r2SCAN+rVV10 gives orthorhombic Ba(SCN)Cl·H2O (Pnma) a mean Bader basin volume (Cl) of 31.8 Å³.
r²SCAN gives tetragonal Y3VPd12 (P4/mmm) a mean Bader basin volume (Y) of 13.1 Å³, a mean Bader basin volume (V) of 10.4 Å³ and a mean Bader basin volume (Pd) of 17.9 Å³.
r²SCAN gives monoclinic KCuCoSe3 (P2_1/m) a mean Bader basin volume (K) of 21.4 Å³, a mean Bader basin volume (Cu) of 12.7 Å³, a mean Bader basin volume (Co) of 10.5 Å³ and a mean Bader basin volume (Se) of 28.4 Å³.
r²SCAN gives monoclinic Hf2Ta3Si4 (P2_1/c) a mean Bader basin volume (Hf) of 14.2 Å³, a mean Bader basin volume (Ta) of 15.1 Å³ and a mean Bader basin volume (Si) of 18.1 Å³.